Simulation summary

With DFT-r2SCAN, we obtain for the lanthanum-tantalum pair (La_Zr–Ta_Zr) in monoclinic ZrO2 (q = 0) a Bader charge of Zr (one atom 4.5 Å from the defect's centre) of 2.66 e and a Bader charge of Zr (one atom 4.7 Å from the defect's centre) of 2.65 e.